DFT results

[DFT-PBEsol] SrFCl (P6_3/mmc), on the lattice of SrFBr: min. optical phonon freq. at Γ (imag. as negative) = 26.61 cm-1
[PET-OMat-S+D3(BJ) (machine-learned potential)] MoWSi4 (P2): min. optical phonon freq. at Γ (imag. as negative) = 129.3 cm-1